Calculated properties

r²SCAN predicts that type-I clathrate Ba₄Zn₃Si₂₀ has a mean formation energy of a set of vacancies of 1.40 eV.

r²SCAN gives La₂MgGe₂ (P4/mbm, no. 127) a mean formation energy of a set of vacancies of 1.97 eV.

r²SCAN gives LiZr₃Zn₄ (Im-3m, no. 229) a mean formation energy of a set of vacancies of 1.33 eV.

r²SCAN+rVV10 predicts that ScZr₅ZnSb (Immm, no. 71) has a mean formation energy of a set of vacancies of 1.80 eV.

r²SCAN gives SrY₃Zn₂Si₂Sb₂ (R-3m, no. 166) a mean formation energy of a set of vacancies of 1.68 eV.

PBEsol predicts that Nb₂Si (P6₂22, no. 180) has a mean formation energy of a set of vacancies of 2.89 eV.

r²SCAN predicts that HfNi₄Cu (R3m, no. 160) has a mean formation energy of a set of vacancies of 1.56 eV.

r²SCAN predicts that Zr₁₅Ni₁₆Sn₁₄Sb₂ (Fmm2, no. 42) has a mean formation energy of a set of vacancies of 2.49 eV.

r²SCAN+rVV10 predicts that Sr2IrBe (R3m) has a mean formation energy of a set of vacancies of 1.59 eV.

r²SCAN gives Y₄ScSi₃ (I4/mcm, no. 140) a mean formation energy of a set of vacancies of 1.71 eV.

r²SCAN gives Lu₂CuGa₃ (P3m1, no. 156) a mean formation energy of a set of vacancies of 1.47 eV.

r²SCAN predicts that Nb₆CoGa₃ (Amm2, no. 38) has a mean formation energy of a set of vacancies of 2.35 eV.

r²SCAN gives ordered ZrCuGe₀.₅Si₀.₅ (P2₁/m, no. 11) a mean formation energy of a set of vacancies of 1.90 eV.

r²SCAN predicts that TaRh (P4/mmm, no. 123) has a mean formation energy of a set of vacancies of 2.22 eV.

r²SCAN gives ZrFeAl (Imma, no. 74) a mean formation energy of a set of vacancies of 2.61 eV.

r²SCAN gives LuSi (Pnma) a mean formation energy of a set of vacancies of 2.17 eV.